Within HSE06+D3, C$_{20}$F$_{18}$ in C2 is found to have an average distance from the F site to its first coordination shell of 1.338 Å.
C$_{10}$F$_{4}$N$_{4}$S$_{4}$ in P2$_{1}$/c was studied in r²SCAN+D3(BJ), where its average distance from the F site to its first coordination shell equals 1.322 Å.